DFT results

formula & case & functional & remark & result \\
\hline
an adlayer of NH on Pt(111) & 1.29 nm² cell & rev-vdW-DF2 & the surface itself rearranges; may be far too high, as forms that rebuild the surface were set aside & mean energy of formation per adsorbate from NH$_{3}$(g) and H$_{2}$(g) at 13.2 per nm² 1.56 eV \\
SiH-covered Mo(110) & 1.12 nm² cell & rev-vdW-DF2 & - & mean energy of formation per adsorbate from SiH$_{4}$(g) and H$_{2}$(g) at 14.3 per nm² -1.05 eV \\